First-principles data

When intermetallic NiCuIn2Bi4 (#156) (on the lattice of AuCuIn2Bi4) is calculated with r2SCAN meta-GGA, the N(E) within ~0.2 eV of EF is 0.627 states/eV per atom.